First-principles data

half-Heusler TiPtGe, vanadium substituting for Ge, 25% V doping / PBEsol+SOC (remark: doubtful: the moment doesn't fit the electron count, so bands are partly filled on this k-mesh) / M_tot per cell: 1.476 μB / highest spin magnetic moment among all atomic sites: 1.506 μB / magnitude of the largest atomic orbital magnetic moment: 0.054 μB